Relaxed structures from a DFT study of SiH4 adsorbed on Ni/Si-terminated NiSi(111) precovered with 1.7 CH2CHCH2 per nm²

They can include metastable forms and reference structures, such as a clean host or a free molecule. Learned potentials proposed many of the starting structures, and made any amorphous part.

A slab (C6H10Ni42Si48), relaxed in rev-vdW-DF2 with the first 51 atoms held:
106
Lattice="12.2077 0 0 -3.6401 9.4845 0 0 0 25" pbc="T T F"
Si 10.925 0.632 6
Si 5.643 3.794 6
Si 0.36 6.955 6
Ni 10.224 2.833 6.214
Ni 4.942 5.995 6.214
Ni -0.341 9.156 6.214
Si 5.426 0.475 6.349
Si 0.144 3.637 6.349
Si 7.069 6.798 6.349
Si 1.746 1.488 6.425
Si 8.671 4.65 6.425
Si 3.389 7.811 6.425
Ni 3.874 2.291 6.56
Ni -1.409 5.453 6.56
Ni 5.516 8.614 6.56
Si 8.455 1.331 6.774
Si 3.172 4.492 6.774
Si -2.11 7.654 6.774
Ni 6.365 2.25 7.511
Ni 1.083 5.412 7.511
Ni 8.008 8.573 7.511
Ni -0.119 1.743 7.78
Ni 6.806 4.905 7.78
Ni 1.523 8.066 7.78
Si 9.998 2.662 8.517
Si 4.716 5.824 8.517
Si -0.567 8.985 8.517
Ni 2.372 1.702 8.731
Ni 9.297 4.863 8.731
Ni 4.015 8.025 8.731
Si 6.102 0.357 8.942
Si 4.499 2.505 8.866
Si 0.82 3.518 8.942
Si -0.783 5.667 8.866
Si 7.745 6.68 8.942
Si 6.142 8.828 8.866
Ni 8.229 1.16 9.077
Ni 2.947 4.321 9.077
Ni -2.336 7.483 9.077
Si 0.603 0.2 9.291
Si 7.528 3.361 9.291
Si 2.246 6.522 9.291
Ni 10.721 1.119 10.028
Ni 5.438 4.28 10.028
Ni 0.156 7.441 10.028
Ni 4.236 0.612 10.296
Ni -1.046 3.773 10.296
Ni 5.879 6.934 10.296
Si 2.147 1.531 11.033
Si 9.072 4.692 11.033
Si 3.789 7.854 11.033
Ni 6.722 0.581 11.23
Ni 8.366 6.884 11.231
Ni 1.447 3.742 11.265
Si 8.851 1.337 11.425
Si 3.595 4.504 11.426
Si -0.108 5.546 11.427
Si -1.712 7.66 11.429
Si 5.198 2.374 11.496
Si 6.833 8.692 11.48
Ni 0.418 0.015 11.572
Ni 7.327 3.181 11.596
Ni 2.04 6.327 11.579
Si -0.292 2.235 11.712
Si 1.376 8.557 11.729
Si 6.596 5.396 11.776
Ni 9.722 3.095 12.595
Ni 4.485 6.305 12.551
Ni -0.786 9.407 12.582
Ni 3.296 2.584 12.838
Ni -1.984 5.752 12.819
Ni 4.952 8.943 12.856
Si 6.562 0.319 13.643
Si 1.236 3.362 13.649
Ni 0.475 5.58 13.637
Si 8.214 6.56 13.623
Ni 5.788 2.551 13.73
Ni 7.526 8.846 13.686
Ni -0.537 1.883 13.84
Ni 1.245 8.118 13.862
Si 1.079 0.389 14.031
Si 7.922 3.564 14.044
Si 4.216 4.359 14.022
Ni 6.338 5.127 13.955
Si 2.587 6.274 13.96
Si -0.924 7.412 14.031
Si 9.591 1.091 14.102
Si 4.187 0.905 14.237
Si 5.901 7.329 14.198
Si -1.187 4.093 14.256
C 1.944 0.041 15.76
C 8.969 1.694 15.828
C 8.788 3.218 15.779
C -1.532 7.997 15.774
C 3.272 0.798 15.926
C 10.103 3.999 15.943
H -2.489 7.509 16.017
H 8.019 1.196 16.076
H 3.087 1.841 16.236
H 9.895 5.04 16.247
H 1.231 0.363 16.541
H 8.06 3.549 16.541
H -0.785 7.676 16.523
H 9.718 1.396 16.583
H 3.903 0.326 16.699
H 10.739 3.548 16.725
